Simulation summary

Pd5Au7 (C2/m) by r2SCAN -> total DOS at the Fermi energy calculated with SOC 0.41 per eV per atom
Ir3MgLa2Si4 (P-4m2) by r2SCAN -> total DOS at the Fermi energy calculated with SOC 0.54 per eV per atom, E_coh with spin-orbit coupling 5.63 eV atom⁻¹